Calculated properties

- Pt2SnSe6 (P-31m): rev-vdW-DF2 (remark: doubtful) me* 0.56 m_0
- TaInO3 (C2/m): HSE me* 0.59 m_0
- SnZn2Mg2SiO8 (C2/m): GGA-PBEsol me* 0.30 m_0
- BSe (P-3m1): r2SCAN+D4 me* 0.35 m_0
- Ga2Cr2Se3S3 (Cm): vdW-DF2 me* 0.87 m_0
- Rb2OsO2F4 (C2/m): mTASK (remark: doubtful) me* 8.24 m_0
- GaAlSb2O8 (P2): GGA-PBEsol me* 0.25 m_0
- GaAlIn3P2As3 (Pm): r²SCAN me* 0.08 m_0
- GaInS2 (C2/c): HSE me* 0.29 m_0
- Re2SSeTe2 (P-1), 2D sheet, 3 layers: r2SCAN+D3(BJ) (remark: doubtful) me* 1.48 m_0
- Th2S2SeH2 (R-3m), 2D sheet, 3 layers: rVV10 me* 0.68 m_0
- HgPb2S2I2 (C2/m): GGA-PBEsol me* 0.32 m_0
- MoWSeTe3 (Pmn2_1), 2D sheet, 1 layer: SCAN me* 0.45 m_0
- TaOI2 (C2/m), 2D sheet, 1 layer: HSE06+D3 me* 0.63 m_0
- V2Ca3O8 (C2/m): mBJ me* 2.95 m_0
- SiBiTe3 (P-31m), 2D sheet, 1 layer: r2SCAN+D3(BJ) me* 0.15 m_0
- GaAl3Mg2O8 (R-3m): DFT-LDA me* 0.38 m_0
- HfTlS2Cl (P2_1/m): HSE (remark: doubtful) me* 0.84 m_0
- ReAgKBr5Cl (P1): GGA-PBEsol me* 1.18 m_0
- Li3K2CsSe3O12 (Imm2): HSE me* 0.59 m_0
- Sc2S3 (P-3m1): DFT-LDA me* 0.71 m_0
- HfMgO3 (R-3): GGA-PBEsol (remark: doubtful) me* 2.00 m_0
- CdPb4S3Se2 (R3m): r²SCAN (remark: doubtful) me* 0.18 m_0
- MoTe2 (P-6m2), 2D sheet, 4 layers: DFT-LDA (remark: doubtful) me* 0.54 m_0